DFT results

According to MN12-L, CdHgS2 (space group P4/mmm) has a density of states within about 0.2 eV of the Fermi level of 0.232 states/eV per atom and a mean Fermi velocity of 4.919 10⁵ m/s.

At the v2-sregTM level, Pu4BiN3 (space group Pm-3m) shows a density of states within about 0.2 eV of the Fermi level of 1.522 states/eV per atom, a spin polarisation near the Fermi level of 91.84 % and a largest spin moment on one atom of 4.950 μB.

According to rMS-RPBEl, monoclinic Ag2BiGaSe4 (space group C2/m) (on the lattice of Ag2BiInSe4) has a density of states within about 0.2 eV of the Fermi level of 0.187 states/eV per atom.

According to r2SCAN, orthorhombic Pd3In2 (space group Fddd) has a density of states within about 0.2 eV of the Fermi level of 0.345 states/eV per atom.